First-principles data

formula & symmetry & case & theory & remark & result \\
\hline
trigonal Ba$_{5}$Pt$_{2}$O$_{9}$ & P321 & native oxygen interstitial ($\mathrm{O_{i}}$) & r2SCAN with HSE06 band edges & further charges may be stable & (0/2-) thermodynamic transition level above the valence band edge 1.40 eV; (0/2-) thermodynamic transition level below the conduction band edge 2.28 eV \\
α-Mg2V2O7 & P21/c & Mg on V's site, site 4e at 0.36 0.74 0.03 & r2SCAN with HSE06 band edges & - & (+/0) thermodynamic transition level above the valence band edge 2.81 eV \\
monoclinic Cu$_{2}$HfTe$_{3}$ & C2/m & vacant tellurium site ($\mathrm{Va_{Te}}$), lattice site 4i, frac. coords [0.42, 0, 0.64] & HSE06 hybrid DFT & further charges may be stable & (2+/0) thermodynamic transition level above the valence band edge 0.23 eV; (2+/0) thermodynamic transition level below the conduction band edge 0.32 eV \\
MgGeO$_{3}$ ilmenite & - & magnesium-site iron ($\mathrm{Fe_{Mg}}$) & r2SCAN with HSE06 band edges & - & (3+/2+) thermodynamic transition level above the valence band edge 0.90 eV \\
tetragonal Ba$_{2}$ZnN$_{2}$ & I4/mmm & nitrogen on the zinc site ($\mathrm{N_{Zn}}$) & r2SCAN with HSE06 band edges & further charges may be stable & (3+/+) thermodynamic transition level above the valence band edge 0.81 eV; (3+/+) thermodynamic transition level below the conduction band edge 0.46 eV \\
Ca2ZrO4 & Pbam & Nb on Zr's site & r2SCAN with HSE06 band edges & - & (+/0) thermodynamic transition level above the valence band edge 4.10 eV; (+/0) thermodynamic transition level below the conduction band edge 1.37 eV; (0/-) thermodynamic transition level below the conduction band edge 0.49 eV \\
ReO3-type ScF$_{3}$ & - & fluorine-site oxygen ($\mathrm{O_{F}}$) & r2SCAN with HSE06 band edges & - & (2+/+) thermodynamic transition level above the valence band edge 1.12 eV \\
monoclinic V$_{2}$O$_{5}$ & Cc & vanadium-site manganese ($\mathrm{Mn_{V}}$), at (0, 0.13, 0), Wyckoff 4a & r2SCAN with HSE06 band edges & - & (2+/+) thermodynamic transition level above the valence band edge 1.59 eV; (2+/+) thermodynamic transition level below the conduction band edge 1.39 eV; (+/0) thermodynamic transition level above the valence band edge 1.75 eV; (+/0) thermodynamic transition level below the conduction band edge 1.23 eV; (0/-) thermodynamic transition level above the valence band edge 2.41 eV; (0/-) thermodynamic transition level below the conduction band edge 0.56 eV \\
rhombohedral AgBiP$_{2}$Se$_{6}$ & R$\bar{3}$ & selenium-site iodine ($\mathrm{I_{Se}}$), 18f lattice site located at 0.0, 0.37, 0.63 & HSE06 hybrid DFT & further charges may be stable & (+/-) thermodynamic transition level above the valence band edge 1.08 eV; (+/-) thermodynamic transition level below the conduction band edge 0.96 eV \\
Si & - & single vacancy ($\mathrm{Va_{Si}}$) & DD-RSH-CAM & In silicon the first supercell misses the pairing of the vacancy's bonds. The larger one starts from its structures, and may miss that too, so +1 can come out stable, which it isn't & (0/-) thermodynamic transition level above the valence band edge 0.78 eV; (0/-) thermodynamic transition level below the conduction band edge 0.31 eV \\
WO3 & P21/c & H on O's site, site 4e at 0.04 0.54 0.28 & r2SCAN with HSE06 band edges & further charges may be stable & (+/0) thermodynamic transition level above the valence band edge 3.07 eV; (+/0) thermodynamic transition level below the conduction band edge 0.02 eV \\
monoclinic CaAlTaO$_{5}$ & C2/c & tantalum-site tungsten ($\mathrm{W_{Ta}}$) & r2SCAN with HSE06 band edges & further charges may be stable & (+/0) thermodynamic transition level above the valence band edge 4.05 eV; (+/0) thermodynamic transition level below the conduction band edge 1.50 eV; (0/-) thermodynamic transition level above the valence band edge 4.65 eV; (0/-) thermodynamic transition level below the conduction band edge 0.89 eV; (-/2-) thermodynamic transition level above the valence band edge 5.30 eV; (-/2-) thermodynamic transition level below the conduction band edge 0.24 eV \\
hexagonal-diamond Ge & P6$_{3}$/mmc & substitutional nitrogen ($\mathrm{N_{Ge}}$) & HSE06 hybrid DFT & further charges may be stable & (0/-) thermodynamic transition level above the valence band edge 0.19 eV; (0/-) thermodynamic transition level below the conduction band edge 0.20 eV \\
tetragonal HfSiO$_{4}$ & I4$_{1}$/amd & lanthanum–aluminum complex ($\mathrm{La_{Hf}}$–$\mathrm{Al_{Si}}$) & HSE06 hybrid DFT & the host may rearrange around Al_Si–La_Hf(+1); Al_Si–La_Hf can rearrange into a lower defect & (+/0) thermodynamic transition level above the valence band edge 0.26 eV; (+/0) thermodynamic transition level below the conduction band edge 6.98 eV \\
cubic ordered In$_{0.75}$Al$_{0.25}$As & P$\bar{4}$3m & native arsenic interstitial ($\mathrm{As_{i}}$) & HSE06 hybrid DFT & further charges may be stable & (3+/+) thermodynamic transition level above the valence band edge 0.28 eV; (3+/+) thermodynamic transition level below the conduction band edge 0.75 eV; (+/0) thermodynamic transition level above the valence band edge 0.54 eV; (+/0) thermodynamic transition level below the conduction band edge 0.49 eV \\
ferroelectric orthorhombic ZrO$_{2}$ & - & zirconium-site ruthenium ($\mathrm{Ru_{Zr}}$) & HSE06 hybrid DFT & further charges may be stable & (0/-) thermodynamic transition level above the valence band edge 2.64 eV; (0/-) thermodynamic transition level below the conduction band edge 2.87 eV; (-/2-) thermodynamic transition level above the valence band edge 3.79 eV; (-/2-) thermodynamic transition level below the conduction band edge 1.71 eV; (2-/4-) thermodynamic transition level above the valence band edge 4.59 eV; (2-/4-) thermodynamic transition level below the conduction band edge 0.92 eV \\